DFT results

C2H10CeCl3O3 (#2) was studied in HSE06, where its computed band gap equals 4.66 eV.
Within HSE06, calcium manganese oxide (Ca5MnO6) (#12) is found to have a computed band gap of 4.44 eV.
thallium copper uranium sulfide (Tl2Cu2US4) (#12) was studied in HSE06, where its computed band gap equals 1.92 eV.
C14H16O4S (P-1) was studied in HSE06, where its computed band gap equals 4.31 eV.
Within r2SCAN, the Sr-Pt-Au compound Sr2PtAu (#11) is found to have a computed band gap of 0.00 eV.
Lu211 (#62) was studied in HSE06, where its computed band gap equals 3.71 eV.
Within HSE06, RuSbO4 (#14) is found to have a computed band gap of 2.04 eV.
C8H9BrN2O (P21) was studied in HSE06, where its computed band gap equals 4.67 eV.